Calculated properties

[transition-state theory on optB88-vdW//r2SCAN+rVV10 (no better than guessing on published processes)] bare Cu(111) versus amorphous SiO2 with 4.1 OH per nm², initial uptake of Hf(NO3)4 after the inhibitor (dimethylamino)trimethylsilane (100 Pa; a layer with a one-molecule gap in each cell wherever it stays), precursor at 10 Pa (remark: r2SCAN+rVV10 missed its lab check on sticking probabilities; first steps on ideal surfaces, not a film's selectivity; one patch of a glass that a learned potential made; the slab has a lower form; this approach missed its lab check on selectivity; uptake on Cu(111) may be too high; uptake on SiO2 may be too high): log10[uptake rate on Cu(111) / uptake rate on SiO₂] at 150 °C = 1.2, log10[uptake rate on Cu(111) / uptake rate on SiO₂] at 250 °C = 1.3